DFT results

Formula & Symmetry & Method & Remark & Enthalpy of formation [eV/atom] \\
\hline
scandium disilicide & #191 & PET-OMat-S (machine-learned potential) & - & -0.37 \\
BaLaFeBiO₆ & #8 & r²SCAN & - & -2.34 \\
In₂F₃ & #12 & GGA-PBEsol & - & -2.01 \\
ordered Cu₂HgSn₀.₅Ge₀.₅S₄ & #38 & r²SCAN & doubtful: it includes the strain energy of another functional's geometry & -0.38 \\
BaAuSn & Pmmm & SG4 & - & -0.65 \\
Ga₂Al₂N₃As & #8 & LDA & doubtful: it includes the strain energy of another functional's geometry & -0.68 \\
NiCr2TiO6 & R3 & r²SCAN & - & -2.44 \\
gold monosulfide & #225 & LDA & - & 0.02 \\